First-principles data

tetragonal Tl2SBr2Cl4 in #139 by PET-OMAD-S (machine-learned potential) => formation energy from the elements -0.57 eV atom⁻¹
monoclinic Ca3Ga2P4 in #15 by MACE-MPA-0 (machine-learned potential) => formation energy from the elements -0.89 eV atom⁻¹
CoCu5Al6 in C2/m by PBEsol => formation energy from the elements -0.28 eV atom⁻¹
In3Al5P6As2 in R3m by HSE06 (remark: doubtful: it includes the strain energy of another functional's geometry) => formation energy from the elements -0.53 eV atom⁻¹
hexagonal Ti2VAlC2 in #186 by rev-vdW-DF2 => formation energy from the elements -0.77 eV atom⁻¹
rhombohedral Co3Ge2 in #166 by HSE06 (remark: doubtful: it relaxed to a cell whose proportions differ from the given one's by over 8%) => formation energy from the elements -0.15 eV atom⁻¹
tetragonal TiZrSb in #107 by MACE-MPA-0 (machine-learned potential) => formation energy from the elements -0.49 eV atom⁻¹
rhombohedral Sn5Pb2Si3 in #160 by r2SCAN => formation energy from the elements 0.27 eV atom⁻¹
orthorhombic Al4N3Sb in #25 by HSE06 => formation energy from the elements -0.81 eV atom⁻¹
BeZnGe2As4 in I-4 by HSE06 => formation energy from the elements -0.24 eV atom⁻¹
tetragonal Ta3Ru in #123 by r2SCAN => formation energy from the elements -0.31 eV atom⁻¹
Nb3MoS5Se3 in P3m1 by r2SCAN (remark: doubtful: it includes the strain energy of another functional's geometry) => formation energy from the elements -1.01 eV atom⁻¹